DFT results

According to PBEsol, the Zr$_{Zn}$ defect in stannite ZnCu$_{2}$SiTe$_{4}$ (substituted fraction x = 1/5) has a ΔE$_{sub}$ of 0.6 eV.
According to r2SCAN, Sb substituting for Ti in MgTiF6 (space group R-3) (1 in 4) (remark: doubtful) has a ΔE$_{sub}$ of 7.3 eV.
According to r2SCAN+SOC, Rh substituting for Ir in CaIrO3 (space group P6322) (1 in 6) has a ΔE$_{sub}$ of -0.4 eV.
According to HSE06+D3(BJ), the Cu$_{Pb}$ defect in rhombohedral Pb$_{2}$BaC$_{2}$O$_{6}$F$_{2}$ (space group R$\bar{3}$m) (substituted fraction x = 1/8) (remark: doubtful: it includes the strain energy of another functional's geometry) has a ΔE$_{sub}$ of 2.7 eV.